Calculated properties

An O atom (bonded to 1 In and 2 Ga; 2.76 Å from the defect) at an O vacancy holding one H (charge +1; as H on metal; the missing O was bonded to 2 Ga and 1 Zn; nearest metals Ga at 1.7 Å, Zn at 2.2 Å, Ga at 2.2 Å, Zn at 2.8 Å and Ga at 3.2 Å) in a-InGaZnO (In:Ga:Zn = 2:3:1) was studied in HSE06 on r²SCAN geometries (remark: such values missed their lab check; a learned potential made the glass; includes a lasting rearrangement of the glass), where its ¹⁷O C_Q equals 5.03 MHz. An O atom (bonded to 2 Ga and 1 Zn; 3.26 Å from the defect) at interstitial H (charge -1; as H on metal; nearest metals Ga at 1.7 Å, Ga at 1.8 Å, Zn at 2.7 Å, Zn at 3.0 Å and Ga at 3.1 Å) in amorphous Ga-Zn mixed oxide with a molar Ga-to-Zn ratio of 2:1 was studied in DFT (r2SCAN) (remark: such values missed their lab check; a learned potential made the glass; usually not the lowest form at this charge), where its ¹⁷O C_Q equals 5.98 MHz and its asymmetry parameter of the nuclear quadrupole interaction equals 0.40. An O atom (bonded to 4 In; 3.26 Å from the defect) at interstitial H (charge -1; as a hydroxyl; nearest metals In at 2.6 Å, Ga at 2.6 Å, In at 2.6 Å, In at 2.6 Å and Ga at 2.9 Å) in a-InGaZnO (In:Ga:Zn = 3:2:1) was studied in HSE06 on r²SCAN geometries (remark: such values missed their lab check; a learned potential made the glass; it may ionize in a larger cell; metals trap two of the electrons, and in HSE06 such forms are almost never as stable as charge +1), where its ¹⁷O C_Q equals -1.61 MHz. An O atom (bonded to 2 In and 2 Zn at 1.98 to 2.23 Å) in amorphous In-Zn oxide (In:Zn = 1:1) (defect-free, quenched sample 5) was studied in HSE06 on r²SCAN geometries (remark: such values missed their lab check; a learned potential made the glass), where its ¹⁷O C_Q equals -2.31 MHz. An O atom (bonded to 1 In and 3 Zn; 3.11 Å from the defect) at interstitial H (charge +1; as a hydroxyl; nearest metals Zn at 2.4 Å, Zn at 2.5 Å, In at 2.6 Å, Zn at 2.6 Å and Zn at 3.0 Å) in amorphous In-Zn mixed oxide with a molar In-to-Zn ratio of 2:1 was studied in HSE06 on r²SCAN geometries (remark: such values missed their lab check; a learned potential made the glass), where its ¹⁷O C_Q equals 2.14 MHz. An O atom (bonded to 3 In; 3.27 Å from the defect) at an O vacancy (charge 0; the missing O was bonded to 1 In and 2 Ga; nearest metals Ga at 1.7 Å, Ga at 2.0 Å, In at 2.4 Å, In at 2.9 Å and Ga at 3.7 Å) in amorphous In-Ga mixed oxide with a molar In-to-Ga ratio of 2:1 was studied in HSE06 on r²SCAN geometries (remark: such values missed their lab check; a learned potential made the glass; it may ionize in a larger cell), where its ¹⁷O C_Q equals 5.95 MHz. Within DFT (r2SCAN), an O atom (bonded to 3 In and 1 Zn; 3.85 Å from the defect) at interstitial H (charge -1; as H on metal; nearest metals In at 1.8 Å, In at 2.3 Å, In at 2.5 Å, In at 3.1 Å and In at 3.1 Å) in amorphous In-Zn oxide (In:Zn = 5:1) (remark: such values missed their lab check; a learned potential made the glass; usually not the lowest form at this charge; includes a lasting rearrangement of the glass) is found to have a ¹⁷O C_Q of -2.38 MHz and an asymmetry parameter of the nuclear quadrupole interaction of 0.86. Within HSE06 on r²SCAN geometries, an O atom (bonded to 3 Ga; 2.87 Å from the defect) at an O vacancy (charge 0; the missing O was bonded to 3 Ga; nearest metals Ga at 1.4 Å, Ga at 1.8 Å, Ga at 2.2 Å, Ga at 3.4 Å and Ga at 3.4 Å) in amorphous In-Ga mixed oxide with a molar In-to-Ga ratio of 1:5 (remark: such values missed their lab check; a learned potential made the glass) is found to have a ¹⁷O C_Q of 6.13 MHz.